DFT results

We ran r2SCAN+rVV10 on a sheet of HgPH3 (space group P21/m) (2 layers) and found that its optical absorption of the free-standing film at λ = 589 nm is 0.000 % and its optical absorption of the free-standing film at λ = 193 nm is 8.723 %.
We ran r2SCAN meta-GGA on the (1 0 0) surface plane of Ga₃NP₂ (space group I-4m2, No. 119) (slab thickness = 5.5 Å) and found that its optical absorption of the free-standing film at λ = 589 nm is 2.506 % and its optical absorption of the free-standing film at λ = 193 nm is 15.28 %.
When the (001) surface of Mg2NF (space group I41/amd) (5.0 Å film) is calculated with DFT (PBEsol), the optical absorption of the free-standing film at λ = 589 nm is 0.605 % and the optical absorption of the free-standing film at λ = 193 nm is 5.829 %.
We ran r2SCAN+D3(BJ) on a sheet of AlB₃N₂P₂ (space group Cm, No. 8) (layer count 1) and found that its optical absorption of the free-standing film at λ = 589 nm is 0.000 % and its optical absorption of the free-standing film at λ = 193 nm is 14.05 %.
We ran r2SCAN meta-GGA on the (10-10) surface of Ta2Nb (space group P-3m1) (8.0 Å film) and found that its optical absorption of the free-standing film at λ = 589 nm is 19.27 % and its optical absorption of the free-standing film at λ = 193 nm is 15.53 %.
We ran r2SCAN+D3(BJ) on a sheet of ScTaO₄ (scandium tantalate) (space group P2/m, No. 10) (layer count 1) and found that its optical absorption of the free-standing film at λ = 589 nm is 0.000 % and its optical absorption of the free-standing film at λ = 193 nm is 8.780 %.
We ran r2SCAN meta-GGA on a (110) film of GaN (gallium(III) nitride) (thickness of about 8 Å, with substitution of the outermost Ga by Al) and found that its optical absorption of the free-standing film at λ = 589 nm is 2.564 % and its optical absorption of the free-standing film at λ = 193 nm is 17.20 %.
We ran HSE06+D3(BJ) on a sheet of BSe (boron monoselenide) (space group R-3m, No. 166) (2L) and found that its optical absorption of the free-standing film at λ = 589 nm is 0.000 % and its optical absorption of the free-standing film at λ = 193 nm is 42.32 %.
We ran HSE06 hybrid DFT on the (001) surface of rock-salt KBr (space group Fm-3m) (19.7 Å film) and found that its optical absorption of the free-standing film at λ = 589 nm is 0.000 % and its optical absorption of the free-standing film at λ = 193 nm is 4.121 %.